Simulation summary

Al12Mo (Im-3, cubic), H_i (q = 0) center, 26-atom cell, Mo-rich
functional: r²SCAN
remark: doubtful: it includes the strain energy of another functional's geometry
formation energy E_f: 0.51 eV

ZnCdSSe (P3m1, trigonal), (11-20) face, 4.1 Å film
functional: HSE06@PBE
electron affinity χ: 3.37 eV

CoSi2, (111) slab, about 9 Å thick
functional: GGA-PBE
D(E) averaged from about 0.2 eV below to about 0.2 eV above E_F: 0.654 states/eV per atom

HfTi2N3 (P-3m1)
functional: GGA-PBE
B_0: 262 GPa

Ge2N2O (Cmc21, orthorhombic), Va_O (q = 0) center, 30-atom cell, from the pure elements
functional: GGA-PBE
formation energy E_f: 2.95 eV

LiKSe (P4/nmm, tetragonal), Cd_Li center, 1 in 16
functional: GGA-PBEsol
remark: doubtful: the moment doesn't fit the electron count, so bands are partly filled on this k-mesh
total spin magnetic moment of the cell: 0.750 μB
maximum spin magnetic moment on a single atom: 0.123 μB

Ru2Al3 (I4/mmm), neutral Al vacancy (next to 6 Al and 8 Ru), 45-atom cell
functional: r²SCAN
D(E) averaged from about 0.4 eV below to about 0.4 eV above E_F: 0.353 states/eV per atom

fcc La (Fm-3m, cubic), (001) face, 5.1 Å film
functional: LDA
D(E) averaged from about 0.2 eV below to about 0.2 eV above E_F: 2.337 states/eV per atom

MgTe (F-43m, cubic), (110) face, 11.5 Å film
functional: LDA
remark: doubtful: it includes the strain energy of another functional's geometry
surface energy σ: 0.42 J/m^2

B2NP (R3m, rhombohedral), (11-20) face, 7.2 Å film
functional: PET-OMAD-S (machine-learned potential)
surface energy σ: 0.81 J/m^2

Ga5As3Sb2 (Cm, monoclinic), Ga_Sb (q = 0) center (site 2 of 2), 30-atom cell
functional: PBE+D3(BJ)
computed energy separation between the highest filled and lowest empty states: 0.000 eV

MgZnHgTe3 (Imm2), (100) surface, 11.2 Å film
functional: r2SCAN+D3(BJ)
surface energy σ: 0.38 J/m^2

GaN, (10-10) slab, about 11 Å thick, with Sc for the outermost Ga
functional: GGA-PBE
electron affinity χ: 2.23 eV

SiMoN2H4 (Amm2, orthorhombic)
functional: HSE06@PBE
computed lowest direct band-gap energy E_dir: 2.864 eV

EuOs4Sb12 (Im-3), neutral Os vacancy, 34-atom cell
functional: GGA-PBE
avg. 1NN radial relaxation around the defect (+ outward, − inward): -0.017 Å
maximum host-atom displacement Δr_max: 0.042 Å

Li2K4AsP (Amm2, orthorhombic)
functional: PET-OMat-S (machine-learned potential)
heat of formation: -0.43 eV per atom